Compound; Functional; Remark; Result
a-Zr0.64Al0.17Sr0.14La0.05O0.912N0.559; r2SCAN+rVV10; a learned potential made the glass; mass density 5.02 g/cm3
amorphous 75.8ZrO2·20.5Ta2O5·3.7Nb2O5; r2SCAN+rVV10; a learned potential made the glass; mass density 6.31 g/cm3
amorphous 46Bi2O3·54PbO; r2SCAN+rVV10; a learned potential made the glass; mass density 8.38 g/cm3
Zr62Ni38 amorphous alloy; r²SCAN; a learned potential made the glass; mass density 7.20 g/cm3
amorphous 87Y2O3·13Ta2O5; r2SCAN+rVV10; a learned potential made the glass; "mass density 5.637 g/cm3; Young's modulus E 112.222 GPa; mean coordination of the cations 6.215; bond length averaged over all bonds 2.256 Å; energy of formation ΔE_f -3.726 eV/atom"
amorphous Si56Y44 oxynitride with 27% N; a learned potential; -; "mass density 3.912 g/cm3; total atom concentration 76.512 atoms/nm³; average cation CN 5.166"
amorphous 81SiO2·19ZrO2; r2SCAN+rVV10; a learned potential made the glass; "mass density 2.746 g/cm3; Young's modulus E 61.903 GPa; mean coordination of the cations 4.160; bond length averaged over all bonds 1.705 Å; energy of formation ΔE_f -3.066 eV/atom"
a-As15S85; a learned potential; -; "mass density 2.313 g/cm3; total atom concentration 36.196 atoms/nm³; MCN 2.150"